DFT results

PtPdCuGa (space group P4mm) / r²SCAN+SOC / volume 13.8 Å³/atom
tetragonal Y4AlSb5 (space group I4/m) / MACE-MPA-0 (machine-learned potential) / bulk elastic modulus 49 GPa
hexagonal Sc3Co2Al4 (space group P-6), NSP calculation / MS0 / volume 16.4 Å³/atom
tetragonal CsRbBa2P2 (space group P-4m2) / DFT (PBEsol) / softest optical mode frequency at q = 0 (negative if unstable) 43.02 cm-1